Computed values

crystal; symmetry; method; wavenumber of the lowest-lying optical phonon at the Brillouin zone centre (negative if imaginary) [cm-1]
Al2PAs; R3m; PBE+D3(BJ); 88.64
hexagonal Hf₂N₂S; P6₃/mmc; PBE; 51.21